Simulation summary

Task: estimate the r2SCAN result for La3Mo4O16F [P-1].
Answer: hole mass (at 4° from a) 5.8 m_e, hole mass (at 10° from b) 16 m_e and hole mass (at 5° from the normal to the ab plane) 40 m_e

Q: What does r²SCAN+rVV10 give for ordered Ba0.75Sr0.25Br2 [I4/mmm]?
A: The hole mass (in the ab plane) is 1.0 m_e and the hole mass (along c) is 0.96 m_e.

Q: What does r²SCAN+U give for BaPr2NiO5 [Immm]?
A: The hole mass (along a) is 0.86 m_e, the hole mass (along c) is 3.3 m_e and the hole mass (along b) is 17 m_e.

Task: estimate the r2SCAN result for CaGd4O7 [P-1].
Answer: hole mass (at 22° from the normal to the ac plane) 7.3 m_e, hole mass (at 6° from a) 13 m_e and hole mass (at 13° from [011]) 35 m_e

Q: What does r2SCAN give for V2AlBiO8 [P-3m1]?
A: The hole mass (in the ab plane) is 5.1 m_e and the hole mass (along c) is 0.66 m_e.

Q: What does r²SCAN+rVV10 give for TaLiNa2S4 [P-42m]?
A: The hole mass (in the ab plane) is 7.5 m_e and the hole mass (along c) is 2.0 m_e.

Q: What does r²SCAN+rVV10 give for C7H12O4 [C2]?
A: The hole mass (along b) is 3.8 m_e, the hole mass (at 7° from the normal to the ab plane) is 6.1 m_e and the hole mass (at 7° from a) is 25 m_e.

Task: estimate the r²SCAN+rVV10 result for Cs8OCl3F3 [R-3m].
Answer: hole mass (in the ab plane) 17 m_e

Task: estimate the r2SCAN result for SnTlRbF6 [P-31c].
Answer: hole mass (in the ab plane) 5.0 m_e and hole mass (along c) 2.0 m_e

Q: What does r²SCAN+U give for CaMnO2 [P21/m]?
A: The hole mass (along [101]) is 0.82 m_e and the hole mass (along b) is 7.6 m_e.

Task: estimate the r2SCAN result for SnAgYS3 [P21/m].
Answer: hole mass (along b) 0.50 m_e, hole mass (at 17° from the normal to the bc plane) 1.1 m_e and hole mass (at 17° from c) 1.3 m_e

Task: estimate the r2SCAN result for PuLa3Rb3O8 [R-3m].
Answer: hole mass (in the ab plane) 5.0 m_e and hole mass (along c) 50 m_e

Task: estimate the r²SCAN+rVV10 result for Tl2CsSbCl6 [R3].
Answer: hole mass (in the ab plane) 1.5 m_e and hole mass (along c) 22 m_e

Task: estimate the r2SCAN result for BiBO3 [P21/c].
Answer: hole mass (at 32° from the normal to the ab plane) 0.72 m_e, hole mass (at 32° from a) 1.5 m_e and hole mass (along b) 2.2 m_e

Q: What does r²SCAN+U give for Ni2O5S [I41/amd]?
A: The hole mass (in the ab plane) is 6.9 m_e and the hole mass (along c) is 3.5 m_e.

Q: What does r²SCAN+rVV10 give for C12H12CdN10O2 [P21/c]?
A: The hole mass (at 15° from the normal to the bc plane) is 1.9 m_e and the hole mass (along b) is 2.9 m_e.